First-principles data

According to PBEsol+SOC, PtPdSi2 (Pmc2_1, No. 26) has a density of states within about 0.2 eV of the Fermi level of 0.249 states/eV per atom.
According to DFT-LDA, MgEu (Pm-3m, No. 221) (-3% strain applied along the [001] axis) (remark: doubtful) has a density of states within about 0.2 eV of the Fermi level of 0.802 states/eV per atom and a spin polarisation near the Fermi level of 7.26 %.
At the PBE+D3(BJ) level, Si4GeC3 (P-43m) (remark: doubtful) shows a density of states within about 0.2 eV of the Fermi level of 0.115 states/eV per atom.
At the WC level, Co3NiSi4 (R3, No. 146) ((0001) biaxial strain, ε = -3%) shows a density of states within about 0.2 eV of the Fermi level of 0.403 states/eV per atom.
According to DFT (PBE), AlCu (P-6m2, No. 187) has a density of states within about 0.2 eV of the Fermi level of 0.244 states/eV per atom and a mean Fermi velocity of 8.372 10⁵ m/s.
When Pd (Fm-3m) is measured, the shear modulus is 43.6 GPa (fcc), the Young's modulus is 112 GPa (fcc, 298 K), the C11 is 224.5 GPa (single crystal) and the C12 is 176.04 GPa (single crystal, 300 K). According to PW91, face-centered cubic Pd has a density of states within about 0.2 eV of the Fermi level of 2.232 states/eV per atom, a mean Fermi velocity of 2.706 10⁵ m/s, a shear modulus (Hill average) of 40.96 GPa, a Young's modulus (Hill average) of 113.9 GPa, an elastic constant C11 of 201.3 GPa and an elastic constant C12 of 158.2 GPa.
According to WC, W3Mo2N5 (Cm, No. 8) ((100) biaxial strain, ε = +0.5%) has a density of states within about 0.2 eV of the Fermi level of 0.510 states/eV per atom.
At the DFT (PBE) level, epsilon-Ti2N shows a density of states within about 0.2 eV of the Fermi level of 0.497 states/eV per atom.